Calculated properties

At the PBEsol on HSE06 geometries level, the lithium–vacancy complex (Li<sub>Ga</sub>–V<sub>O</sub>) in beta-gallium sesquioxide [C2/m] (charge +1, spin 1/2, on the Ga site with 4 O at a mean 1.84 Å and the O site with 3 Ga at a mean 1.91 Å, about C1 symmetry, nucleus: O with 3 Ga at 1.86 to 2.01 Å, 2.53 Å from the atom with the most spin) shows an isotropic ¹⁷O hyperfine coupling a of -22.8 MHz, an axial ¹⁷O hyperfine coupling b (A∥ = a + 2b) of -30.6 MHz, a quadrupole coupling eQVzz/h of ¹⁷O of 2.19 MHz and a net spin on the atom (in its Voronoi cell) of 0.191 electrons.
According to r2SCAN, an O atom (bonded to 2 In and 1 Ga; 3.24 Å from the defect) at an O vacancy (charge 0; the missing O was bonded to 3 In; nearest metals In at 1.7 Å, In at 2.0 Å, In at 2.3 Å, Ga at 3.0 Å and Ga at 3.5 Å) in amorphous oxide with a metal composition of In:Ga:Zn = 3:2:1 (remark: not checked against measurements; a learned potential made the glass; with the core hole its sign may differ) has an initial-state O 1s binding-energy shift (relative to its element's mean in the defect-free film) of -0.02 eV and an initial-state O 1s binding-energy shift (relative to the same atom without the defect) of 0.20 eV.
According to HSE06, Hf on Si's site near the interface of pseudomorphic Si0.75Ge0.25 on Si(001) (2.0 Å into the Si from interface 1, at a site bonded to 4 Si) (remark: one site in one model; one charge is only metastable; includes a wider rearrangement of the stack; includes rebonding) has a mass-weighted displacement ΔQ between the charge states (+2/0) of 22.5 amu^½ Å.
At the RPBE level, a Hf adatom on Al(111) (remark: the same calculation in r2SCAN+rVV10 missed its lab check on barriers) shows a hopping diffusion barrier in the easiest direction of 0.064 eV.
According to r2SCAN+rVV10, a C atom (in C2H5; bonded to 3 H and C) of reacted ZnEt2 (split into C2H5Zn (on O) and C2H5 (on Al)) on bare amorphous Al2O3 (coverage 0.90 per nm²) (remark: one small patch, and a learned potential made the glass; other products may be lower) has a shortest bond length C-H of 1.09 Å, a longest bond length C-H of 1.10 Å, a bond length C-C of 1.54 Å and a height above the adsorbate-free surface's top heavy atom of 1.7 Å.
According to r2SCAN on HSE06 geometries, the tantalum–vacancy complex (Ta<sub>Sn</sub>–V<sub>Sn</sub>) in rutile tin(IV) oxide (charge -2, spin 1/2, about C1 symmetry, nucleus: O with 2 Sn at 2.07 to 2.10 Å, with the most spin) has a quadrupole coupling eQVzz/h of ¹⁷O of -12.9 MHz and a net spin on the atom (in its Voronoi cell) of 0.845 electrons.
According to HSE06, paired Nb_W and O_Se substitutionals at adjacent sites in free-standing monolayer 2H-WSe<sub>2</sub> has a most stable charge with Fermi level in mid gap of -1 e, a highest stable charge of 0.00 e and a lowest stable charge of -1 e.
At the HSE06 level, the boron–zirconium complex (B<sub>Al</sub>–Zr<sub>Al</sub>) in wurtzite aluminium nitride [P6<sub>3</sub>mc] (charge -1, spin 1, about Cs symmetry, nucleus: Zr with 5 N at 2.13 to 2.60 Å, part of the defect and with the most spin) (remark: hardly checked against measurements for such a metal; sensitive to the k-mesh; much of the isotropic part may be the PAW potential's error; the isotropic part is numerically unsure by about 3 MHz; the orbital term is left out, and may be large; the isotropic part lacks core polarization) shows a principal ⁹¹Zr hyperfine value (smallest in size) of 4.13 MHz, a principal ⁹¹Zr hyperfine value (middle in size) of -7.37 MHz and a principal ⁹¹Zr hyperfine value (largest in size) of 17.2 MHz.
According to r2SCAN, the beryllium–nitrogen complex (Be<sub>Si</sub>–N<sub>C</sub>) in 4H-carborundum (4H polytype, charge -1, on the Si site with 4 C at 1.89 to 1.90 Å and the C site with 4 Si at 1.88 to 1.90 Å) (remark: such values missed their lab check) has an initial-state C 1s binding-energy shift from the perfect crystal (mean over 3 atoms 2.4 Å from the defect's centre) of -1.27 eV and an initial-state C 1s binding-energy shift from the perfect crystal (mean over 3 atoms 3.9 Å from the defect's centre) of -0.22 eV.
According to HSE06, the beryllium–sulfur complex (Be<sub>C</sub>–S<sub>C</sub>) in diamond (carbon) (charge -1, spin 1/2, about Cs symmetry, nucleus: C with 4 C at 1.51 to 1.56 Å, 2.96 Å from the atom with the most spin, mean of 2 alike) has a principal ¹³C hyperfine value (smallest in size) of 30.3 MHz, a principal ¹³C hyperfine value (middle in size) of 30.5 MHz, a principal ¹³C hyperfine value (largest in size) of 32.7 MHz and a core-polarization part of the isotropic ¹³C hyperfine coupling of 0.45 MHz.
According to HSE06 ΔSCF, an O atom (bonded to 3 Si at 1.75 to 1.85 Å; 0.1 Å from the defect's centre; 0.3 Å into the amorphous Si4O5N2 from the interface) at an N vacancy (charge +1; 0.4 Å into the amorphous Si4O5N2 from the interface) in a stack of Si<sub>4</sub>O<sub>5</sub>N<sub>2</sub>/Si(001) (remark: atoms' shifts narrowly missed their lab check; one small model of the interface; atoms move off their sites) has a core-level O 1s binding-energy shift (relative to the same atom without the defect) of 1.93 eV.
At the rev-vdW-DF2 level, CH2 adsorbed on Ru/Si-terminated CsCl-type RuSi(110) precovered with 8.2 CH3 per nm² (0.97 nm² cell) (remark: the surface itself rearranges) shows a net Bader charge on the adsorbate of -0.96 e, a work function change on adsorption of -0.20 eV and a highest harmonic wavenumber of the adsorbate of 2944 cm-1.